Computed values

r2SCAN meta-GGA run on V segregant at the N-terminated Cu(111)/TiN(111) coincidence interface, most open Cu site, solute density 1/0.66 nm⁻², coincidence cell 4:3, twist 30°, ε(TiN) = -2.4%, -2.4% (remark: not checked against measurements; an idealized interface, with no sites tried inside the TiN; the two sides sheared, so it depends on the coverage) finished: E_seg vs. substitutional solute in bulk Cu (E_seg < 0: segregation favored) = -0.04 eV
DFT (PBEsol) run on Re at the Cu Σ3 (112)[1-10] symmetric tilt GB (fcc), Γ = 1/0.63 atoms/nm² (remark: the same calculation in r2SCAN missed its lab check) finished: ΔE_seg for the most stable segregation site, bulk Cu substitutional reference (negative = attractive) = -0.16 eV
rev-vdW-DF2 run on Mg at the coherent Cu(111)/bilayer h-BN interface, one solute per 0.66 nm² of interface, lattice-matched at 1:1 surface cells with a 0° twist, mismatch strain of 0.7% and 0.7% taken up by BN (remark: not checked against measurements; an idealized interface, with no sites tried inside the BN) finished: ΔE_seg for the most stable segregation site, bulk Cu substitutional reference (negative = attractive) = -0.45 eV